DFT results

At the r2SCAN+rVV10 level, a rubidium hexachlorostannate(331) slab (Fm-3m, cubic) (outermost layer 2 Cl (out of RbCl3), subsurface RbCl (out of RbCl3) and Sn) shows an occupied surface-state energy relative to the VBM of 0.19 eV and a mean of the two principal surface stresses (tension positive) of 0.0 N/m.

At the r²SCAN level, a PdSrF4(112) slab (I4/mcm, tetragonal) (outermost layer F, subsurface 2 F) shows an occupied surface-state energy relative to the VBM of 0.19 eV, a lowest empty surface level below the bottom of the conduction band of 1.31 eV and a mean of the two principal surface stresses (tension positive) of 1.0 N/m.